Relaxed structures from a DFT study of the aqueous cleavage of the Si-N bond of SiH(OH)2-NHSiH3 (a cluster model of silicon nitride) by H2F3⁻; 3 further explicit waters

They can include metastable forms and fragments. Learned potentials proposed many of the starting structures.

The reactants' complex (3 F, 15 H, 1 N, 5 O and 2 Si atoms, charge -1, singlet), relaxed in B3LYP-D4 in a continuum of water:
26
pbc="F F F"
O 1.487 0.176 -0.226
Si 1.124 -0.43 1.265
O 0.169 -1.752 1.245
N 0.367 0.917 2.04
Si 0.813 2.596 1.854
F 2.518 -1.519 -1.941
F -2.144 -1.782 0.067
F 0.681 -2.649 -2.706
O -1.419 -1.358 -2.188
O -0.722 1.081 -1.695
O -2.295 0.866 0.603
H 0.13 0.885 -1.243
H 2.357 -0.882 1.942
H -0.73 -1.753 0.809
H -0.015 0.701 2.964
H 0.211 3.346 2.981
H 2.286 2.791 1.867
H 0.297 3.133 0.572
H 1.943 -0.426 -0.87
H 1.643 -2.073 -2.316
H -1.756 -1.607 -1.203
H -0.583 -1.898 -2.394
H -1.352 1.184 -0.942
H -1.129 -0.379 -2.106
H -2.379 -0.104 0.448
H -1.502 0.936 1.173

The products' complex (3 F, 15 H, 1 N, 5 O and 2 Si atoms, charge -1, singlet), relaxed in B3LYP-D4 in a continuum of water:
26
pbc="F F F"
O 2.674 0.37 0.763
Si 1.988 1.005 2.086
O 1.373 -0.036 3.154
N -0.905 0.855 -0.68
Si -1.939 0.989 -2.166
F 0.775 1.979 1.579
F 1.235 -0.694 -1.035
F -0.432 -1.647 2.608
O 1.077 -0.804 -3.672
O -2.268 -0.258 1.457
O 0.351 -2.832 0.351
H -0.544 1.762 -0.355
H 2.968 1.86 2.763
H 0.631 -0.706 2.922
H -1.434 0.443 0.141
H -1.116 1.638 -3.202
H -2.313 -0.392 -2.519
H -3.108 1.807 -1.789
H 1.136 0.116 -3.968
H 2.127 -0.07 0.039
H 0.68 -2.076 -0.186
H 1.174 -0.756 -2.688
H -2.552 0.426 2.082
H -1.58 -0.796 1.949
H 0.062 -2.418 1.2
H -0.058 0.236 -0.833

The reactants' complex (3 F, 15 H, 1 N, 5 O and 2 Si atoms, charge -1, singlet), relaxed in B3LYP-D4 in a continuum of water:
26
pbc="F F F"
O 1.36 -0.959 -0.319
Si -0.132 -1.061 -1.026
O -1.283 -0.234 -0.188
N -0.128 -0.312 -2.564
Si -1.196 0.913 -3.173
F 0.9 1.023 3.21
F -2.431 -1.471 1.772
F -0.825 -2.578 2.96
O 1.345 -1.196 2.435
O -0.148 2.126 0.897
O 2.238 1.584 -0.347
H 1.786 -0.057 -0.37
H -0.437 -2.504 -1.025
H -1.743 -0.692 0.569
H 0.646 -0.557 -3.183
H -0.852 1.134 -4.598
H -2.617 0.492 -3.072
H -1.062 2.204 -2.448
H -1.631 -2.04 2.38
H -0.641 1.36 0.528
H 1.389 -1.168 1.448
H 1.095 0.051 2.874
H 2.264 1.961 -1.24
H 0.152 1.814 1.776
H 0.553 -1.758 2.649
H 1.398 1.924 0.055

An intermediate (3 F, 15 H, 1 N, 5 O and 2 Si atoms, charge -1, singlet), relaxed in B3LYP-D4 in a continuum of water:
26
pbc="F F F"
O 0.611 -0.294 -1.534
Si 1.595 0.559 -0.499
O 1.549 0.197 1.112
N -0.113 1.85 -0.238
Si 0.089 3.119 0.995
F 3.001 -0.338 -0.815
F -0.685 -0.796 2.141
F -2.387 0.363 1.13
O -0.883 -2.905 0.357
O -2.093 -0.956 -1.301
O 1.104 -2.987 -1.552
H 0.915 -1.223 -1.688
H 2.229 1.82 -0.923
H 0.7 -0.099 1.519
H -0.284 2.247 -1.168
H 1.478 3.621 0.918
H -0.182 2.509 2.312
H -0.857 4.232 0.743
H -1.597 -0.186 1.638
H -0.947 1.288 -0.018
H -1.431 -2.379 -0.268
H -0.707 -2.259 1.076
H -1.172 -0.641 -1.448
H -2.381 -0.459 -0.51
H 0.477 -3.054 -0.789
H 1.97 -3.227 -1.191
